Calculated properties

Hf-Zn compound Hf3Zn2 (space group P4/mmm), (101) face, slab thickness = 6.3 Å / HISS / density of states within about 0.2 eV of the Fermi level: 0.659 states/eV per atom
Pt7AlGe2 (space group I4/mmm), (100) surface, 7.9 Å film / r2SCAN+D3(BJ)-ATM / density of states within about 0.2 eV of the Fermi level: 0.514 states/eV per atom
VSn4Se10 (space group C2/m), sheet, 2 layers / WC (remark: doubtful: the cells may differ in a second way, such as a distortion that only some of them made, so their differences needn't come from the stated change) / density of states within about 0.2 eV of the Fermi level: 0.244 states/eV per atom / spin polarisation near the Fermi level: 51.65 % / largest spin moment on one atom: 0.725 μB
Ta2MoN3 (tantalum molybdenum nitride) (space group P-62m), (10-10) face, slab thickness = 13.4 Å / r2SCAN meta-GGA / density of states within about 0.2 eV of the Fermi level: 0.468 states/eV per atom